Computed values

We ran r2SCAN on hexagonal In3PtNi2Y3 (space group P-62m) and found that its colour parameter L* is 77, its a* value is -3, its b* value is -2 and its chroma C* is 4.
When tetragonal PaNa4F10 (space group P4/m) is calculated with r2SCAN, the enthalpy of formation is -3.27 eV/atom.
When Au2GeSb (space group Pmmn) is calculated with r2SCAN, the nearest-neighbour Au–Ge distance is 2.69 angstrom and the nearest-neighbour Au–Sb distance is 2.88 angstrom.
We ran r2SCAN on tetragonal Al3Ru4W (space group I4/mmm) and found that its calculated electronic band gap is 0.00 eV.